formula; space group; case; functional; remark; result
CsCaLaCl6; P312; -; DFT-LDA; "doubtful: it relaxed to a cell whose proportions differ from the given one's by over 8%; without LO-TO splitting"; maximum zone-center phonon frequency (no LO-TO splitting) 265 1/cm
LaHfNi2; Amm2; -; DFT (r2SCAN); -; "density of states N(E) averaged over approximately E_F ± 0.2 eV 0.722 states/eV per atom; Fermi velocity averaged over the Fermi surface 3.704 10⁵ m/s; Drude ħω_p (rms average over x, y and z) 4.106 eV; direction-averaged resistivity scaling figure of merit (ρ_0λ) 12.57 10⁻¹⁶ Ω m²"
HfZrPtS₆; Cm; -; rVV10; -; volume per atom 21.7 Å^3/atom
BF₂; P2₁/c; -; DFT-LDA; -; computed electronic band gap 4.62 eV
KGaGeS₄; I4̄; -; vdW-DF2; -; average electron effective mass 0.46 m_0
InGa₂AlSb₄; P3m1; -; PET-MAD-S 1.6 (machine-learned potential); without LO-TO splitting; maximum zone-center phonon frequency (no LO-TO splitting) 316 1/cm
TaMoRu₃Ir₃; P6̄m2; -; OFR2; -; volume per atom 14.3 Å^3/atom
Ti2MoSi2; C2/m; on the lattice of Ti2MoAl2; DFT (r2SCAN); -; "density of states N(E) averaged over approximately E_F ± 0.2 eV 0.952 states/eV per atom; Drude ħω_p (rms average over x, y and z) 3.777 eV; direction-averaged resistivity scaling figure of merit (ρ_0λ) 11.21 10⁻¹⁶ Ω m²"